Computed values

We ran r2SCAN on a (001)-oriented surface of Pd$_{5}$HgP (No. 123) and found that its surface energy is 1.20 J/m².

We ran r2SCAN on the (101) surface of LaWBO6 (P21) and found that its surface energy is 0.83 J/m².

When the (013) surface of Ir2Si (Pnma) is calculated with r2SCAN, the surface energy is 2.13 J/m².

When a (10-10)-oriented surface of GdHg$_{3}$ (No. 194) is calculated with r2SCAN, the surface energy is 0.61 J/m².

We ran r2SCAN on the (001) surface of CuCdAlTe3 (I-42d) and found that its surface energy is 0.44 J/m².

We ran r2SCAN on a (20-1)-oriented surface of Dy$_{2}$Cu$_{3}$Ga (No. 8) and found that its surface energy is 1.12 J/m².

We ran r2SCAN on a (12-32)-oriented surface of Y$_{2}$Mn$_{2}$Co$_{15}$ (No. 166) and found that its surface energy is 2.20 J/m².

When a (01-12)-oriented surface of Nb$_{2}$C (No. 164) is calculated with r2SCAN+rVV10, the surface energy is 3.00 J/m².

When a (210)-oriented surface of V$_{2}$MnCo$_{3}$Ga$_{2}$ (No. 224) is calculated with r2SCAN, the surface energy is 2.50 J/m².

We ran r2SCAN on a (1-10)-oriented surface of Sr$_{4}$Hf$_{3}$TiO$_{12}$ (No. 2) and found that its surface energy is 1.29 J/m².

We ran r2SCAN on a (510)-oriented surface of monoclinic CoGe (No. 12) (spin polarisation off) and found that its surface energy is 1.70 J/m².

We ran r2SCAN+rVV10 on a (01-15)-oriented surface of Co$_{3}$GaSnS$_{2}$ (No. 166) (spin polarisation off) and found that its surface energy is 1.19 J/m².